Computed values

* [Fe(C<sub>2</sub>H<sub>4</sub>O<sub>7</sub>P<sub>2</sub>)(H<sub>2</sub>O)<sub>4</sub>]²⁻(aq), octahedral, quintet, ligand bound by 2 phosphoryl O, protonated at alcohol O; ligand, in any protonation state: 1-hydroxyethane-1,1-diphosphonate: B3LYP-D4/C-PCM with 12 explicit outer waters mean length of the Fe–O bonds to the ligand's phosphoryl donors 2.083 Å, mean Fe–O(H2O) bond length 2.224 Å, no. of H-bonds donated to outer H₂O 5, number of hydrogen bonds accepted from outer-sphere water molecules 12
* aqueous [Fe(H2P2O7)(H2O)4]⁺, octahedral, sextet, ligand bound by 2 phosphoryl O, protonated at phosphoryl O ×2; ligand, in any protonation state: pyrophosphate: B3LYP-D4/C-PCM with 12 explicit outer waters mean length of the Fe–O bonds to the ligand's phosphoryl donors 2.021 Å, mean Fe–O(H2O) bond length 2.041 Å, no. of H-bonds donated to outer H₂O 8, number of hydrogen bonds accepted from outer-sphere water molecules 3